Within r2SCAN + T-matrix and Boltzmann transport, Pb on Si's site in zinc-blende GeSi (F-43m) (ordered model, neutral, 1e20 defects/cm³) (remark: this method missed its lab check; the real, disordered material conducts heat much less well) is found to have a lattice thermal conductivity κ$_{L}$ at 300 K for a boundary mean free path of 20 nm of 8.09 W/m·K, a lattice thermal conductivity κ$_{L}$ at 300 K for a boundary mean free path of 100 nm of 16.5 W/m·K and a lattice thermal conductivity κ$_{L}$ at 300 K for a boundary mean free path of 1000 nm of 25.8 W/m·K. Within PBE0-D3(BJ) on r2SCAN+rVV10 geometries, one H2O molecule in amorphous SiC:H dielectric whose H atomic fraction is 42% (represented by Si$_{40}$C$_{44}$H$_{60}$) (at one cell's lowest site, centred 2.45 Å from the nearest atom of the undisturbed glass, closest contact H to H 1.74 Å) (remark: not checked against measurements; the glass is a bond-switching model) is found to have a dissolution energy (referenced to the free gas, negative if favorable) of -0.38 eV. Ru(cyclo[CCHCHCHCHCH]) adsorbed on Ru/Si-terminated CsCl-type RuSi(110) was studied in RPBE//rev-vdW-DF2 (remark: the same calculation in rev-vdW-DF2 missed its lab check), where its formation energy referenced to solid Ru and gas-phase CH$_{4}$ and H$_{2}$ equals 9.02 eV. gaseous Nb(NMe2)2⁺ (triplet, cation of: bis(dimethylamido)niobium) was studied in r2SCAN-D4//ωB97X-D3(BJ) (remark: the singlet is spin-contaminated, so the true gap is probably about twice this), where its triplet-to-singlet electronic energy change equals 0.27 eV. Within scalar-relativistic MP2, the ruthenium–barium neutral-atom pair in isolation (lowest electronic state found, relative to the separate atoms) (remark: not checked against measurements; less sure, as one determinant describes the pair poorly) is found to have a V(r = 0.8 Å) of 668.6 eV. Within r2SCAN-D4/SMD//B3LYP-D4 with no outer waters, the aqueous conversion of [Cu(C3H2O4)(OH)(H2O)2]⁻ (square pyramidal, doublet, ligand bound by 2 carboxyl O) to [Cu(C3H2O4)(OH)(H2O)3]⁻ (square pyramidal, doublet, ligand bound by 1 carboxyl O) (balanced by liquid water; ligand, in any protonation state: malonate) (remark: not checked against measurements) is found to have a change in standard Gibbs free energy at 25 °C of 24.8 kJ/mol. Ga on the Si site in orthorhombic silicon carbodiimide nitride (Aea2, no. 41) was studied in r2SCAN meta-GGA, where its number of unpaired spins in charge state 0 equals 1 and its number of unpaired spins in charge state -1 equals 0.0. Within PBEsol on rescaled r2SCAN geometries, a freestanding [100]-oriented nanowire, 0.92 nm in diameter, of cubic copper (Fm$\bar{3}$m, no. 225) (21 atoms per repeat, 300 K, current along the wire) (remark: not checked against measurements) is found to have a ballistic electrical conductance for a chemical potential shift of -0.2 eV of 8.85 G₀, a ballistic electrical conductance for a chemical potential shift of -0.1 eV of 9.69 G₀, a ballistic electrical conductance for a chemical potential shift of +0.1 eV of 10.1 G₀ and a ballistic electrical conductance for a chemical potential shift of +0.2 eV of 8.18 G₀. Within transition-state theory on r2SCAN+rVV10, the reaction Si-O + H2O → Si-OH + H-O of one molecule with one Si-O bond in amorphous La2Si2O7 (at one 1.64 Å bond picked as typical, with the attacked Si bonded to 4 O, and the leaving O to 1 Si and 2 La at angles of 95° and 118° to the bond) (remark: not checked against measurements; a learned potential made the glass; other bonds change too; the search is unsure in glasses with a metal; the highest of 3 saddles; includes the molecule's move from another atom, where it may react more easily; rough, as the saddle's unstable mode wasn't resolved; a higher saddle may lie on the way; no tunnelling or back reaction) is found to have a common logarithm of the rate constant in s⁻¹ at T = 400 °C, given a molecule neighboring the bond of 2.2 and a common logarithm of the rate constant in s⁻¹ at T = 900 °C, given a molecule neighboring the bond of 7.0. An H atom (of a hydroxyl; nearest O at 0.975 and 2.10 Å; its O has In at 2.15 Å (which has 6 O), Zn at 2.25 Å (5 O), In at 2.31 Å (6 O)) at interstitial H (charge -1; as a hydroxyl; nearest metals Ga at 2.7 Å, In at 2.8 Å, In at 2.8 Å, Zn at 2.9 Å and In at 2.9 Å) in a-InGaZnO$_{4}$ was studied in r2SCAN meta-GGA (remark: such values missed their lab check, which had only other elements; a learned potential made the glass; it may ionize in a larger cell; metals trap two of the electrons, and in HSE06 such forms are almost never as stable as charge +1), where its ²H quadrupolar coupling constant (C_Q) equals 0.265 MHz and its η (EFG) equals 0.02. tetragonal HfNi$_{2}$Si$_{2}$ (I4/mmm, no. 139) was studied in RPBE (remark: not checked against measurements), where its total Fermi surface area, summed over both spins equals 30.4 Å⁻², its average carrier speed at the Fermi level equals 5.55 ×10⁵ m/s and its DOS at E$_{F}$ equals 0.511 states/(eV atom). Within CCSD(T)//ωB97X-D3(BJ), the gas-phase dissociative ionization e⁻ + GaH(NMe3) → Ga(NMe3)⁺ + H + 2 e⁻ (remark: not checked against measurements) is found to have a minimum energy thermochemically required for the reaction at 0 K of 7.61 eV. the SiF* + H* → HF* + Si* step on the Co/Si-terminated (100) facet of CoSi was studied in harmonic transition-state theory on optB88-vdW//rev-vdW-DF2 (remark: the same calculation in rev-vdW-DF2 missed its lab check on barriers), where its log10 k$_{fwd}$ (s⁻¹ per site, unit coverages) at 200 °C equals -2.7, its log10 k$_{fwd}$ (s⁻¹ per site, unit coverages) at 300 °C equals 0.1, its log10 k$_{fwd}$ (s⁻¹ per site, unit coverages) at 400 °C equals 2.1 and its log10 of the reverse rate constant in s⁻¹ at 300 °C, per site at unit coverages equals 9.7. An N atom (bonded to 2 C and Ta; N-C 1.45 to 1.46 Å, N-Ta 2.04 Å; one of 2 alike) of intact adsorbed Ta(NMe2)5 on Ir(111), with a quarter layer of O in fcc hollows (2×2) (coverage 0.98 per nm²) was studied in r2SCAN+rVV10 (remark: at best metastable, as a reacted form is lower), where its vertical offset Δz from the highest non-H atom of the pre-adsorption surface equals 3.1 angstrom. Within r2SCAN meta-GGA, an In atom (bonded to 5 O; to 6 O without the defect; 2.45 Å from the defect) at an O vacancy holding two H (charge +2; as one H on metal and a hydroxyl; the missing O was bonded to 2 In and 2 Zn; nearest metals In at 2.0 Å, Zn at 2.2 Å, In at 2.4 Å, Zn at 2.7 Å and Zn at 3.1 Å) in a-InGaZnO (In:Ga:Zn = 3:1:1) (remark: such values missed their lab check, which had only other elements; a learned potential made the glass) is found to have a ¹¹⁵In NMR quadrupolar coupling parameter C_Q of 296 MHz and a η (EFG) of 0.41. Within PBEsol on r2SCAN geometries, the coherent twin interface on the (111) plane in cubic cadmium(II) telluride (F$\bar{4}$3m, no. 216) (a rotation twin, with 10×10²⁰ free electrons per cm³) (remark: not checked against measurements) is found to have a fault energy per unit area of 12.9 mJ/m².